- hydroxylated α-cristobalite SiO$_2$(101) (single silanols, 4.9 OH/nm²), band of the Si-O stretch of OH bonded to Si (the lower in wavenumber of 2 such; one mode per cell) at the reacting site before the step O-Hf(C5H5)(NMe2)2* → O-HfH(C5H5)(NMe2)* + MeN=CH2 (earlier: HfCp(NMe2)3 binds at O-H and loses NMe2 as HNMe2), cell area 1.6 nm²: rev-vdW-DF2 (remark: not checked against measurements) out-of-plane IR intensity per cell 27 km/mol
- bare Si(001) slab with the (2×1) reconstruction, band of the wag of SiH2 bonded to C and Ge (mixed with the rock of CH3 bonded to Si; Si-C stretch of CH3 bonded to Si; one mode per cell) at the reacting site after the step SiH3CH3(g) → SiH2CH3* + H* (at neighbouring atoms of two dimers in one row (bare Ge and bare Ge)), cell area 2.4 nm²: rev-vdW-DF2 (remark: not checked against measurements; the product may have lower forms) out-of-plane IR intensity per cell 5.9 km/mol
- amorphous InGaZnO$_4$ surface model (OH coverage = 6.9 nm⁻²), band of the bend of OH bonded to Ga and In (the 2nd highest in wavenumber of 3 such; one mode per cell) at the reacting site after the step O-H* + AlMe3 → O-AlMe2* + CH4, cell area 1.2 nm²: r2SCAN+rVV10 (remark: not checked against measurements; one small patch, and a learned potential made the glass; the product may have lower forms) out-of-plane IR intensity per cell 29 km/mol